perovskite-phase SrTiO3, (001) film coherently strained to CaRuO3, space group I4cm / r2SCAN+rVV10 (remark: not checked against measurements) / mean bond length of Sr: 2.699 Å / shortest bond of Sr: 2.556 Å / effective coordination number of Sr: 11.0 / largest displacement of Sr from its ideal site: 0.07 Å / mean bond length of Ti: 1.932 Å / shortest bond of Ti: 1.878 Å
Ruddlesden-Popper phase Sr3Ti2O7, coherently strained (001) film, biaxial ε_∥ = 0%, I4/mmm symmetry / r2SCAN+rVV10 (remark: not checked against measurements) / mean bond length of Sr: 2.689 Å / shortest bond of Sr: 2.473 Å / effective coordination number of Sr: 9.8 / largest displacement of Sr from its ideal site: 0.02 Å / mean bond length of Ti: 1.952 Å / shortest bond of Ti: 1.946 Å